Task: estimate the r2SCAN+U shifted to the HSE06 gap result for KBe2MoF8 (R-3).
Answer: real part of the refractive index at 589 nm with the electric field perpendicular to c 1.47 and RI at 589 nm (along c) 1.48

Task: estimate the r2SCAN+rVV10 shifted to the HSE06 gap result for CsRbGd2Te4 (cesium rubidium gadolinium telluride) (P-6m2).
Answer: real part of the refractive index at 589 nm with the electric field perpendicular to c 2.93 and RI at 589 nm (along c) 2.65

Q: What does r2SCAN shifted to the HSE06 gap + spin-orbit coupling give for RbLuTe2 (P63/mmc)?
A: The real part of the refractive index at 589 nm with the electric field perpendicular to c is 2.83 and the RI at 589 nm (along c) is 2.59.

Q: What does r2SCAN shifted to the HSE06 gap give for Pb5Bi17O23(PO4)5 (Cm)?
A: The real part of the refractive index for E ∥ a at 589 nm is 2.24, the refractive index n_b at 589 nm is 2.26 and the index of refraction at 589 nm for light polarized perpendicular to the ab-plane is 2.26.

Task: estimate the r2SCAN+U shifted to the HSE06 gap result for AcCo2PaO6 (actinium cobalt protactinium oxide) (R-3).
Answer: real part of the refractive index at 589 nm with the electric field perpendicular to c 2.02 and RI at 589 nm (along c) 1.96

Task: estimate the r2SCAN+U shifted to the HSE06 gap result for FeSeO4 (Pmn21).
Answer: real part of the refractive index for E ∥ a at 589 nm 1.86, refractive index n_b at 589 nm 1.96 and RI at 589 nm (along c) 1.95

Q: What does r2SCAN+rVV10 shifted to the HSE06 gap give for (Br5)(AsF6) (C2/c)?
A: The index of refraction at 589 nm for light polarized 45° from the c-axis is 1.48, the refractive index n_b at 589 nm is 1.99 and the refractive index at 589 nm in a direction 34° from the a axis is 2.18.

Task: estimate the r2SCAN+U shifted to the HSE06 gap result for Na2CeCo3F12 (R-3m).
Answer: real part of the refractive index at 589 nm with the electric field perpendicular to c 1.48 and RI at 589 nm (along c) 1.50

Q: What does r2SCAN+rVV10 shifted to the HSE06 gap give for Sr2BiGaSe5 (strontium bismuth gallium selenide) (Cmc21)?
A: The real part of the refractive index for E ∥ a at 589 nm is 3.19, the refractive index n_b at 589 nm is 3.08 and the RI at 589 nm (along c) is 3.15.

Q: What does r2SCAN+U shifted to the HSE06 gap give for Zn3MnO4 (zinc manganese oxide) (I-42m)?
A: The real part of the refractive index at 589 nm with the electric field perpendicular to c is 2.12 and the RI at 589 nm (along c) is 2.19.

Task: estimate the r2SCAN+rVV10 shifted to the HSE06 gap result for CsGeBrF2 (P21/m).
Answer: refractive index at 589 nm for light polarized nearly perpendicular to the ab plane 1.65, refractive index n_b at 589 nm 1.69 and refractive index at 589 nm in a direction 3° from the a axis 2.01

Q: What does r2SCAN shifted to the HSE06 gap give for Na2Pb2(CO3)3 (Amm2)?
A: The real part of the refractive index for E ∥ a at 589 nm is 1.84, the refractive index n_b at 589 nm is 1.82 and the RI at 589 nm (along c) is 1.74.

Q: What does r2SCAN shifted to the HSE06 gap give for BiTi2TaO8 (bismuth titanium tantalum oxide) (C2/m)?
A: The refractive index n_b at 589 nm is 2.31, the real part of the refractive index for E ∥ a at 589 nm is 2.33 and the index of refraction at 589 nm for light polarized perpendicular to the ab-plane is 2.52.

Task: estimate the r2SCAN+rVV10 shifted to the HSE06 gap result for BaAu2SiTe4 (I222).
Answer: real part of the refractive index for E ∥ a at 589 nm 3.88, refractive index n_b at 589 nm 3.45 and RI at 589 nm (along c) 3.23

Task: estimate the r2SCAN+rVV10 shifted to the HSE06 gap result for K3La2CeSe6 (C2/m).
Answer: index of refraction at 589 nm for light polarized perpendicular to the ab-plane 2.04, real part of the refractive index for E ∥ a at 589 nm 2.16 and refractive index n_b at 589 nm 2.16

Task: estimate the r2SCAN shifted to the HSE06 gap result for Bi2InO4Br (P4/mmm).
Answer: real part of the refractive index at 589 nm with the electric field perpendicular to c 2.41 and RI at 589 nm (along c) 2.33

Task: estimate the r2SCAN+rVV10 shifted to the HSE06 gap result for NdTmH2Br4 (P-6m2).
Answer: real part of the refractive index at 589 nm with the electric field perpendicular to c 2.18 and RI at 589 nm (along c) 2.08

Task: estimate the r2SCAN+rVV10 shifted to the HSE06 gap result for CsBBr4 (Cmcm).
Answer: real part of the refractive index for E ∥ a at 589 nm 1.66, refractive index n_b at 589 nm 1.68 and RI at 589 nm (along c) 1.66

Task: estimate the r2SCAN shifted to the HSE06 gap result for Li2Cd2SbP (R3m).
Answer: real part of the refractive index at 589 nm with the electric field perpendicular to c 3.85 and RI at 589 nm (along c) 3.65

Task: estimate the r2SCAN+rVV10 shifted to the HSE06 gap result for RbAgRuBr6 (rubidium silver ruthenium bromide) (C2).
Answer: refractive index n_b at 589 nm 1.96, real part of the refractive index for E ∥ a at 589 nm 2.01 and RI at 589 nm (along c) 2.13

Q: What does r2SCAN+rVV10 shifted to the HSE06 gap give for RbTbGeBr6 (P312)?
A: The real part of the refractive index at 589 nm with the electric field perpendicular to c is 2.01 and the RI at 589 nm (along c) is 1.95.

Q: What does r2SCAN+rVV10 shifted to the HSE06 gap give for KAl2(PO4)2(OH)·4H2O (Pba2)?
A: The real part of the refractive index for E ∥ a at 589 nm is 1.56, the refractive index n_b at 589 nm is 1.56 and the RI at 589 nm (along c) is 1.55.
Experimentally, KAl2(PO4)2(OH)·4H2O (Pba2) has a refractive index of 1.534 (minyulite, at 589 nm, middle principal value) and a refractive index of 1.538 (minyulite, at 589 nm, greatest principal value).

Task: estimate the r2SCAN+rVV10 shifted to the HSE06 gap result for C4H5ON2I (P-1).
Answer: index of refraction at 589 nm for light polarized 24° from the c-axis 1.59, refractive index at 589 nm in a direction 33° from the a axis 1.86 and refractive index at 589 nm in a direction 13° from the b axis 1.97

Q: What does r2SCAN shifted to the HSE06 gap give for KSnVO5 (potassium tin vanadium oxide) (C2/c)?
A: The refractive index at 589 nm in a direction 23° from the a axis is 1.94, the index of refraction at 589 nm for light polarized 47° from the c-axis is 1.98 and the refractive index n_b at 589 nm is 2.03.